TaN (P-6m2, #187), Ca dissolved, rich limits set by the pure elements or spontaneous vacancies, ignoring other compounds / optB86b-vdW on r²SCAN geometries (remark: the same calculation in r2SCAN missed its lab check; a structure wasn't relaxed in its final electronic state; this route is in doubt) / Ta-rich equilibrium activation enthalpy of diffusion via V_Ta, with its most stable site as the zero of energy 6.61 eV / equilibrium activation energy for diffusion by the Ta vacancy mechanism, relative to its most stable site (N-rich limit) 3.94 eV